{"formula": "Ba₂PbCeO₆", "sg": "R3̄", "xc": "HSE06, of the electrons alone, at long wavelengths", "birefringence": 0.027, "refractive index": 2.132}
{"formula": "Nb₆GeC₃", "sg": "P2₁/m", "xc": "r2SCAN meta-GGA", "bulk modulus [GPa]": 196}
{"formula": "Fe₃Ni₆Zn", "sg": "P2₁/m", "xc": "r2SCAN meta-GGA", "formation energy [eV per atom]": -0.11}
{"formula": "Ba₂AgCoN₂", "sg": "Pmmm", "xc": "HSE06 hybrid DFT", "computed band gap [eV]": 0.51}
{"formula": "MgHgSi₂P₄", "sg": "I4̄", "xc": "the Bethe-Salpeter equation for an X-ray absorption spectrum (on r2SCAN's bands)", "cross-section at the first peak of the P K edge by the Bethe-Salpeter equation [Mb]": 0.29}
{"formula": "Ca₄As₂S", "sg": "I4̄2d", "xc": "perturbation theory (r2SCAN)", "electronic permittivity, as AMSET was given it": 7.2}
{"formula": "BaGeSi₃O₉", "sg": "P6̄c2", "xc": "r2SCAN meta-GGA", "density [g/cm³]": 4.03, "energy above competing phases [meV/atom]": -18, "cohesive energy [eV/atom]": 6.09}
{"formula": "GeV₄Se₈", "sg": "I4̄m2", "xc": "time-dependent r2SCAN", "main peak of electron energy loss by TDDFT [eV]": 19.9}
{"formula": "Ba₂Sb", "sg": "I4/mmm", "xc": "r2SCAN+rVV10", "bulk modulus [GPa]": 26}
{"formula": "Na2MgSiO4", "sg": "Pc", "xc": "AMSET without the carriers' screening of phonons (r2SCAN's bands fitted to HSE06's, with spin-orbit coupling)", "share of polar phonons in the pure crystal's scattering of electrons at 600 K [%]": 91, "ratio of the best axis's peak power factor with electrons at 600 K by AMSET to the worst axis's at that doping": 1.0, "peak power factor with electrons at 600 K by AMSET along the best axis [μW/(cm K²)]": 1.4, "conductivity with 10¹⁹ electrons per cm³ at 600 K by AMSET [S/cm]": 14, "mobility with 10¹⁹ electrons per cm³ at 600 K by AMSET [cm²/(V s)]": 8}
{"formula": "AgCdGaTe3", "sg": "Cc", "case": "carriers: holes, per-atom: 0.1", "xc": "r2SCAN meta-GGA", "superconducting temperature with 0.1 holes per atom in r2SCAN [K]": 0.0, "superconducting temperature by anisotropic theory with 0.1 holes per atom in r2SCAN [K]": 0.0, "electron-phonon coupling λ with 0.1 holes per atom in r2SCAN": 0.28, "logarithmic mean energy of the phonons that couple with 0.1 holes per atom in r2SCAN [meV]": 6.0}
{"formula": "V2Mo2O11", "sg": "R-3m", "xc": "HSE06 hybrid DFT", "computed band gap [eV]": 1.76}
{"formula": "La₃Cu₂Sn₃", "sg": "Cmcm", "xc": "r2SCAN, from the optical spectrum", "plasma energy of the free electrons [eV]": 1.87}
{"formula": "CuHg₂GaSe₄", "sg": "I4̄2m", "xc": "HSE06 hybrid DFT", "computed least direct gap [eV]": 0.48}
{"formula": "(001) ordered Sr₀.₈Ca₀.₂O surface", "sg": "I4/m", "xc": "r2SCAN meta-GGA", "ionization energy [eV]": 3.80}
{"formula": "Be4Te3Se", "sg": "P-43m", "case": "temperature: 300", "xc": "Boltzmann equation in PET-MAD, on a structure that the potential relaxed and DFT didn't", "share of the lattice thermal conductivity that is tunnelling between modes at 300 K by the Boltzmann equation in a learned potential [%]": 1.00, "share of the heat-carrying phonons' scattering that is by four-phonon collisions at 300 K by the Boltzmann equation in a learned potential [%]": 7.0, "free path beyond which half of the heat is carried at 300 K by the Boltzmann equation in a learned potential [nm]": 155.9, "lattice thermal conductivity along a at 300 K by the Boltzmann equation in a learned potential [W/(m K)]": 37.78, "lattice thermal conductivity along b at 300 K by the Boltzmann equation in a learned potential [W/(m K)]": 37.78, "lattice thermal conductivity along c at 300 K by the Boltzmann equation in a learned potential [W/(m K)]": 37.78}
{"formula": "CaV₂O₆", "sg": "C2/m", "case": "temperature: 300", "xc": "Boltzmann equation in the hybrid HSE06", "mean lattice thermal conductivity at 300 K by the Boltzmann equation in HSE06 [W/(m K)]": 3.65, "lattice thermal conductivity in its worst direction at 300 K by the Boltzmann equation in HSE06 [W/(m K)]": 1.85, "ratio of the best direction's lattice thermal conductivity to the worst's at 300 K by the Boltzmann equation in HSE06": 3.18, "mean width of the phonons, as a share of their frequency, at 300 K by the Boltzmann equation in HSE06 [%]": 3.78, "share of the lattice thermal conductivity that is tunnelling between modes at 300 K by the Boltzmann equation in HSE06 [%]": 11.55}
{"formula": "ordered ZnSe₀.₈S₀.₂", "sg": "R3m", "xc": "optB86b-vdW", "density [g/cm³]": 5.01, "energy above competing phases [meV/atom]": 8}
{"formula": "La₅Pd₅Cu₂", "sg": "C2/m", "xc": "r2SCAN meta-GGA", "shear modulus [GPa]": 16, "Young's modulus [GPa]": 44}
{"formula": "(114) AgCu₂AsTe₄ surface", "sg": "I4̄2m", "xc": "r2SCAN meta-GGA", "surface energy [J/m²]": 0.33}
{"formula": "(101̄2) Ba₃Fe₂WO₉ surface", "sg": "P6₃mc", "xc": "r2SCAN+U", "surface energy [J/m²]": 1.05}
{"formula": "chalcopyrite MgGeP₂", "xc": "AMSET without the carriers' screening of phonons (r2SCAN's bands fitted to HSE06's, with spin-orbit coupling)", "share of polar phonons in the pure crystal's scattering of holes at 600 K [%]": 91, "ratio of the best axis's peak power factor with holes at 600 K by AMSET to the worst axis's at that doping": 1.1, "peak power factor with holes at 600 K by AMSET along the best axis [μW/(cm K²)]": 21.3, "conductivity with 10¹⁹ holes per cm³ at 600 K by AMSET [S/cm]": 53, "mobility with 10¹⁹ holes per cm³ at 600 K by AMSET [cm²/(V s)]": 33}
{"formula": "(102) AgBiOTe surface", "sg": "P4/nmm", "xc": "r2SCAN meta-GGA", "surface energy [J/m²]": 0.40}
{"formula": "Föppl-structure Li₂O₂", "xc": "PBE0", "formation energy [eV per atom]": -1.44, "measured": "formation enthalpy = -634.3 kJ/mol (298.15 K)"}